DFT results

| formula | space group | system | functional | remark | result |
|---|---|---|---|---|---|
| RuAl | Pm-3m | Mg migration by the vacancy mechanism, on Al's site, paired with a vacancy of Al, rich limits set by the pure elements or spontaneous vacancies, ignoring other compounds | optB86b-vdW on r²SCAN geometries | the same calculation in r2SCAN missed its lab check; a structure wasn't relaxed in its final electronic state; an upper bound; the vacancy wasn't relaxed in its final electronic state; diffusion in real samples may be far faster | Q with thermal equilibrium vacancies (Ru-rich limit) 5.40 eV; Q with thermal equilibrium vacancies (Al-rich limit) 6.66 eV |
| nickel monoaluminide (NiAl) | Pm-3m | vacancy-assisted cobalt migration, Ni sublattice, paired with V_Ni, rich limits at the elemental references or the onset of spontaneous vacancy formation, other compounds not considered | optB86b-vdW on r²SCAN geometries | the same calculation in r2SCAN missed its lab check; an upper bound; diffusion in real samples may be far faster | Q with thermal equilibrium vacancies (Ni-rich limit) 4.01 eV; Q with thermal equilibrium vacancies (Al-rich limit) 2.95 eV |
| zirconium boride (ZrB<sub>2</sub>) | P6/mmm | vacancy-assisted molybdenum migration, Zr sublattice, paired with V_Zr, rich limits at the elemental references or the onset of spontaneous vacancy formation, other compounds not considered | PBEsol on r²SCAN geometries | the same calculation in r2SCAN missed its lab check; may not be converged with the cell's size; diffusion in real samples may be far faster | Q with thermal equilibrium vacancies (Zr-rich limit) 11.79 eV; Q with thermal equilibrium vacancies (B-rich limit) 8.55 eV |
| niobium(III) nitride (NbN) | P-6m2 | vacancy-assisted molybdenum migration, Nb sublattice, paired with V_Nb, rich limits at the elemental references or the onset of spontaneous vacancy formation, other compounds not considered | optB86b-vdW on r²SCAN geometries | the same calculation in r2SCAN missed its lab check; diffusion in real samples may be far faster | Q with thermal equilibrium vacancies (Nb-rich limit) 6.85 eV; Q with thermal equilibrium vacancies (N-rich limit) 4.18 eV |